Within r2SCAN+rVV10, wurtzite Al0.67Sc0.33N doped with 16.7% Ga on the cation sites ((0001)-oriented film at -3% biaxial strain, single Al24Sc16Ga8N48 special quasirandom structure) is found to have a mean Z*_⊥(Al), perpendicular to c of 2.63 e, an average Born effective charge of Al along the c axis of 2.70 e, a mean Z*_⊥(Sc), perpendicular to c of 3.06 e, an average Born effective charge of Sc along the c axis of 3.17 e, a mean Z*_⊥(Ga), perpendicular to c of 2.62 e and an average Born effective charge of Ga along the c axis of 2.82 e.
Within r2SCAN+rVV10, Hf0.5Zr0.5O2:Al,W (6.25 and 3.12 cat%, respectively) in the monoclinic P21/c phase (zero stress, one Zr15Hf14Al2WO64 special quasirandom structure (SQS)) is found to have an average Z*_Born(Al) of 3.48 e, an average Z*_Born(Hf) of 5.18 e, an average Z*_Born(Zr) of 5.24 e, an average Z*_Born(W) of 6.61 e and an average Z*_Born(O) of -2.57 e.
Within r2SCAN+rVV10, charge-compensated Al/Ce co-doped polar orthorhombic HfO2 (Pca2_1) with Al on 6.25% and Ce on 3.12% of cation sites and vacancies on 1.56% of O sites (zero stress, one Hf29Al2CeO63 special quasirandom structure (SQS)) is found to have an average Z*_Born(Al) of 3.42 e, an average Z*_Born(Hf) of 5.18 e, an average Z*_Born(Ce) of 5.34 e and an average Z*_Born(O) of -2.58 e.
Within r2SCAN+rVV10, wz-AlN:B,Lu with 8.33% B and 8.33% Lu as percentages of all cation sites (zero stress, one Al40B4Lu4N48 special quasirandom structure (SQS)) is found to have a mean Z*_⊥(Al), perpendicular to c of 2.57 e, an average Born effective charge of Al along the c axis of 2.74 e, a mean Z*_⊥(B), perpendicular to c of 2.40 e, an average Born effective charge of B along the c axis of 2.41 e, a mean Z*_⊥(Lu), perpendicular to c of 2.87 e and an average Born effective charge of Lu along the c axis of 2.98 e.
wurtzite AlN with Zn on 12.5% of the cation sites and Mo on 4.17% of the cation sites (stress-free, one quasi-random Al40Zn6Mo2N48 cell) was studied in r2SCAN+rVV10 (remark: the gap is narrow, which makes responses unsure), where its mean Z*_⊥(Al), perpendicular to c equals 2.61 e, its average Born effective charge of Al along the c axis equals 2.76 e, its mean Z*_⊥(Zn), perpendicular to c equals 1.82 e, its average Born effective charge of Zn along the c axis equals 2.01 e, its mean Z*_⊥(Mo), perpendicular to c equals 3.29 e and its average Born effective charge of Mo along the c axis equals 4.36 e.
Within r2SCAN+rVV10, wz-AlN:Mg,Hf with 4.17% Mg and 4.17% Hf as percentages of all cation sites (zero stress, one Al44Mg2Hf2N48 special quasirandom structure (SQS)) is found to have a mean Z*_⊥(Al), perpendicular to c of 2.55 e, an average Born effective charge of Al along the c axis of 2.71 e, a mean Z*_⊥(Mg), perpendicular to c of 1.83 e, an average Born effective charge of Mg along the c axis of 1.94 e, a mean Z*_⊥(Hf), perpendicular to c of 3.39 e and an average Born effective charge of Hf along the c axis of 3.92 e.
wurtzite AlN with Gd on 16.7% of the cation sites (stress-free, one quasi-random Al40Gd8N48 cell) was studied in r2SCAN+rVV10, where its mean Z*_⊥(Al), perpendicular to c equals 2.59 e, its average Born effective charge of Al along the c axis equals 2.71 e, its mean Z*_⊥(Gd), perpendicular to c equals 3.22 e, its average Born effective charge of Gd along the c axis equals 3.42 e, its mean Z*_⊥(N), perpendicular to c equals -2.70 e and its average Born effective charge of N along the c axis equals -2.83 e.
tetragonal (P42/nmc) HfO2 with Al on 3.12% of the cation sites, Gd on 3.12% of the cation sites and compensating vacancies on 1.56% of the O sites (stress-free, one quasi-random Hf30AlGdO63 cell) was studied in r2SCAN+rVV10 (remark: the tetragonal cell is distorted, and is tetragonal only on average), where its average Z*_Born(Al) equals 2.93 e, its average Z*_Born(Hf) equals 5.20 e, its average Z*_Born(Gd) equals 4.03 e and its average Z*_Born(O) equals -2.59 e.
Within r2SCAN+rVV10, charge-compensated Al/Y co-doped polar orthorhombic ZrO2 (Pca2_1) with Al on 6.25% and Y on 6.25% of cation sites and vacancies on 3.12% of O sites (zero stress, one Zr28Al2Y2O62 special quasirandom structure (SQS)) (remark: a more distorted form of the stress-free polar phase is lower) is found to have an average Z*_Born(Al) of 3.29 e, an average Z*_Born(Zr) of 5.28 e, an average Z*_Born(Y) of 4.01 e and an average Z*_Born(O) of -2.62 e.
Within r2SCAN+rVV10, wurtzite Al0.67Sc0.33N doped with 16.7% In on the cation sites (zero stress, one Al24Sc16In8N48 special quasirandom structure (SQS)) is found to have a mean Z*_⊥(Al), perpendicular to c of 2.66 e, an average Born effective charge of Al along the c axis of 2.71 e, a mean Z*_⊥(Sc), perpendicular to c of 3.00 e, an average Born effective charge of Sc along the c axis of 3.29 e, a mean Z*_⊥(In), perpendicular to c of 2.73 e and an average Born effective charge of In along the c axis of 3.01 e.
tetragonal (P42/nmc) HfO2 with Al on 6.25% of the cation sites, Y on 6.25% of the cation sites and compensating vacancies on 3.12% of the O sites (stress-free, one quasi-random Hf28Al2Y2O62 cell) was studied in r2SCAN+rVV10 (remark: the tetragonal cell is distorted, and is tetragonal only on average), where its average Z*_Born(Al) equals 3.13 e, its average Z*_Born(Hf) equals 5.15 e, its average Z*_Born(Y) equals 3.95 e and its average Z*_Born(O) equals -2.55 e.
wurtzite AlN doped with 25% Sb on the cation sites (zero stress, one Al36Sb12N48 special quasirandom structure (SQS)) was studied in r2SCAN+rVV10, where its mean Z*_⊥(Al), perpendicular to c equals 2.77 e, its average Born effective charge of Al along the c axis equals 2.89 e, its mean Z*_⊥(Sb), perpendicular to c equals 3.18 e, its average Born effective charge of Sb along the c axis equals 3.37 e, its mean Z*_⊥(N), perpendicular to c equals -2.87 e and its average Born effective charge of N along the c axis equals -3.01 e.